First-principles data

| formula | symmetry | case | method | remark | surface energy [J/m2] |
|---|---|---|---|---|---|
| Fe2MoO6 | R3m | (10-11) surface | r2SCAN+U | may be polar | 0.6 |